First-principles data

[PET-OMat-S (machine-learned potential)] orthorhombic FePt3Cu2 (No. 65), (010)-oriented surface, film thickness 17.5 Å: E_surf = 1.91 J m-2
[r²SCAN] orthorhombic Cu2ZnSiS4 (No. 31), Au at the Cu position, 12.5% Au doping: cell parameter a = 7.325 Å, b lattice parameter = 6.453 Å, unit-cell parameter c = 6.164 Å, average distance from the impurity site to the 4 nearest atoms = 2.475 Å, relative change in volume per atom = 1.654 %
[GAM] trigonal Sr5Sb4O15 (No. 164) (remark: doubtful: it includes the strain energy of another functional's geometry): heat of formation = -1.84 eV per atom
[N12] orthorhombic Zn6S5Se (No. 21), neutral S vacancy (site 3 of 3), 24-atom supercell, referenced to the pure elements (remark: doubtful: it includes the strain energy of another functional's geometry): defect formation energy = 3.75 eV
[PBEsol] tetragonal MgCr5S8 (No. 119), neutral Cr vacancy (6-fold site), 28-atom host supercell: average DOS within approximately ±0.4 eV of the Fermi level = 0.321 states/eV per atom, spin polarization near EF = 95.33 %, net spin magnetic moment per cell = 26 Bohr magnetons, largest atomic spin magnetic moment = 2.941 Bohr magnetons
[TM] trigonal BaIrRhO6 (No. 149): average DOS within approximately ±0.4 eV of the Fermi level = 0.583 states/eV per atom
[r2SCAN+D3(BJ)] rhombohedral TaSe2H (No. 160): heat of formation = -0.85 eV per atom
[HSE06] hexagonal ordered Ti5Ge1.5Si1.5 (No. 189), neutral Ge vacancy, 32-atom host supercell: average DOS within approximately ±0.4 eV of the Fermi level = 0.527 states/eV per atom
[PBEsol] cubic SrTiO3 (Pm-3m), Ir substituting for Sr, 1 in 8 (remark: doubtful: the cell's symmetry or starting geometry may have kept it from a lower structure): ΔE_sub = 11.85 eV
[HSE06] hexagonal CaBSi (No. 187), (11-20)-oriented surface, film thickness 10.6 Å: work function = 3.48 eV
[r²SCAN] monoclinic BaSr2Ag3O6 (No. 12): heat of formation = -1.64 eV per atom
[MACE-MPA-0 (machine-learned potential)] PtSSe (P3m1), neutral Se interstitial, 36-atom cell, from the pure elements (remark: doubtful: it includes the strain energy of another functional's geometry): defect formation energy = 2.20 eV